{"compound": "substitutionally Ge-doped InAlP2 (P-4m2, 1.56% of P sites, 3.4×10²⁰ cm⁻³)", "system": "ordered alloy, periodic array of neutral dopants, at the undoped r2SCAN lattice, no spin-orbit coupling", "method": "r2SCAN", "remark": "not checked against measurements", "calculated mean energy of the minority-spin impurity band in the gap (above the valence band edge) [eV]": 0.36, "calculated bottom of the minority-spin impurity band in the gap (above the valence band edge) [eV]": 0.24, "calculated top of the minority-spin impurity band in the gap (above the valence band edge) [eV]": 0.52, "filling of the minority-spin impurity band in the gap [%]": 0.0, "share on Ge of the minority-spin impurity band in the gap [%]": 25, "share on Ge's neighbors of the minority-spin impurity band in the gap [%]": 25}
{"compound": "Zn-site-doped ZnSe (F-43m) with 6.9×10²⁰ Cu atoms per cm³ (3.12% of that sublattice)", "system": "periodic array of neutral dopants, at the undoped r2SCAN lattice, no spin-orbit coupling", "method": "r2SCAN", "remark": "not checked against measurements; its carriers are neither clearly free nor bound; the valence band edge is ill-defined", "calculated mean energy of the minority-spin impurity band in the gap (above the valence band edge) [eV]": 0.13, "calculated bottom of the minority-spin impurity band in the gap (above the valence band edge) [eV]": 0.03, "calculated top of the minority-spin impurity band in the gap (above the valence band edge) [eV]": 0.24, "filling of the minority-spin impurity band in the gap [%]": 54, "share on Cu of the minority-spin impurity band in the gap [%]": 38, "share on Cu's neighbors of the minority-spin impurity band in the gap [%]": 25}
{"compound": "AlSb (F-43m) with Ge on 1.56% of the Al sites (2.7×10²⁰ cm⁻³)", "system": "periodic array of neutral dopants, at the undoped r2SCAN+rVV10 lattice, no spin-orbit coupling", "method": "LAK on r2SCAN geometries", "remark": "not checked against measurements", "calculated mean energy of the minority-spin impurity band in the gap (above the valence band edge) [eV]": 1.49, "calculated bottom of the minority-spin impurity band in the gap (above the valence band edge) [eV]": 1.20, "calculated top of the minority-spin impurity band in the gap (above the valence band edge) [eV]": 1.57, "filling of the minority-spin impurity band in the gap [%]": 4, "share on Ge of the minority-spin impurity band in the gap [%]": 19, "share on Ge's neighbors of the minority-spin impurity band in the gap [%]": 46}
{"compound": "rhombohedral (R3m) InGaZnO4 in which 6.25% of the Ga is replaced by Pb ([Pb] = 7.7×10²⁰ cm⁻³)", "system": "crystal with Ga and Zn in separate layers, periodic array of neutral dopants, at the undoped r2SCAN lattice, no spin-orbit coupling", "method": "TASK on r2SCAN geometries", "remark": "not checked against measurements", "calculated mean energy of the minority-spin impurity band in the gap (above the valence band edge) [eV]": 2.20, "calculated bottom of the minority-spin impurity band in the gap (above the valence band edge) [eV]": 1.95, "calculated top of the minority-spin impurity band in the gap (above the valence band edge) [eV]": 2.25, "filling of the minority-spin impurity band in the gap [%]": 0.0, "share on Pb of the minority-spin impurity band in the gap [%]": 34, "share on Pb's neighbors of the minority-spin impurity band in the gap [%]": 46}
{"compound": "heavily doped Si (Fd-3m) with Cd substituting for 0.781% of the host atoms (3.9×10²⁰ cm⁻³)", "system": "periodic array of neutral dopants, at the undoped r2SCAN lattice, no spin-orbit coupling", "method": "TASK on r2SCAN geometries", "remark": "not checked against measurements; its carriers are neither clearly free nor bound; the valence band edge is ill-defined", "calculated mean energy of the minority-spin impurity band in the gap (above the valence band edge) [eV]": 0.31, "calculated bottom of the minority-spin impurity band in the gap (above the valence band edge) [eV]": 0.17, "calculated top of the minority-spin impurity band in the gap (above the valence band edge) [eV]": 0.48, "filling of the minority-spin impurity band in the gap [%]": 12, "share on Cd of the minority-spin impurity band in the gap [%]": 18, "share on Cd's neighbors of the minority-spin impurity band in the gap [%]": 29}
{"compound": "Ge-site-doped SiGe (F-43m) with 3.7×10²⁰ Mg atoms per cm³ (1.56% of that sublattice)", "system": "ordered alloy, periodic array of neutral dopants, at the undoped r2SCAN lattice, no spin-orbit coupling", "method": "LAK on r2SCAN geometries", "remark": "not checked against measurements; its carriers are neither clearly free nor bound; the valence band edge is ill-defined", "calculated mean energy of the minority-spin impurity band in the gap (above the valence band edge) [eV]": 0.19, "calculated bottom of the minority-spin impurity band in the gap (above the valence band edge) [eV]": 0.08, "calculated top of the minority-spin impurity band in the gap (above the valence band edge) [eV]": 0.34, "filling of the minority-spin impurity band in the gap [%]": 11, "share on Mg of the minority-spin impurity band in the gap [%]": 5, "share on Mg's neighbors of the minority-spin impurity band in the gap [%]": 29}
{"compound": "3C-SiC (F-43m) with O on 3.12% of the Si sites (1.5×10²¹ cm⁻³)", "system": "periodic array of neutral dopants, at the undoped r2SCAN lattice, site symmetry mm2, no spin-orbit coupling", "method": "TASK on r2SCAN geometries", "remark": "not checked against measurements", "calculated mean energy of the minority-spin impurity band in the gap (above the valence band edge) [eV]": 1.85, "calculated bottom of the minority-spin impurity band in the gap (above the valence band edge) [eV]": 1.58, "calculated top of the minority-spin impurity band in the gap (above the valence band edge) [eV]": 1.98, "filling of the minority-spin impurity band in the gap [%]": 0.0, "share on O of the minority-spin impurity band in the gap [%]": 9, "share on O's neighbors of the minority-spin impurity band in the gap [%]": 45}
{"compound": "heavily doped Si (Fd-3m) with Cd substituting for 1.56% of the host atoms (7.7×10²⁰ cm⁻³)", "system": "periodic array of neutral dopants, at the undoped r2SCAN lattice, no spin-orbit coupling", "method": "HSE06 on r2SCAN geometries", "remark": "not checked against measurements; its carriers are neither clearly free nor bound; the valence band edge is ill-defined", "calculated mean energy of the minority-spin impurity band in the gap (above the valence band edge) [eV]": 0.57, "calculated bottom of the minority-spin impurity band in the gap (above the valence band edge) [eV]": 0.35, "calculated top of the minority-spin impurity band in the gap (above the valence band edge) [eV]": 0.74, "filling of the minority-spin impurity band in the gap [%]": 0.0, "share on Cd of the minority-spin impurity band in the gap [%]": 18, "share on Cd's neighbors of the minority-spin impurity band in the gap [%]": 31}